Compound, Space group, System, Functional, Remark, Result
α-Al2O3, -, "F–vacancy complex (F_{O}–Vac_{O}), total spin moment of 1 μB in the 0 charge state and 0 μB in the -1 charge state", r2SCAN, such values missed their lab check, photoluminescence linewidth at 0 K for recombination of a valence-band hole with the defect in charge state -1 0.73 eV
4H-SiC, -, "Mg–C complex (Mg_{Si}–C_{i}), at the k site of the Si sublattice, magnetization 1 μB (charge state +1) and 0 μB (charge state 0), metastable geometry in charge state 0", DD-r2SCAN, it has rearranged away from the named sites; such values missed their lab check, full width at half maximum of the emission band at 0 K for electron capture at charge +1 0.42 eV
monoclinic HfO2, P21/c, "Sn on Hf's site next to interstitial H, net spin 1 μB at charge 0 and 0 μB at charge -1, in a metastable form at charge 0", HSE06, one charge is never the lowest (negative U); it has rearranged away from the named sites; one vibration describes it poorly; the host also self-traps holes; such values missed their lab check, photoluminescence linewidth at 0 K for recombination of a valence-band hole with the defect in charge state -1 0.55 eV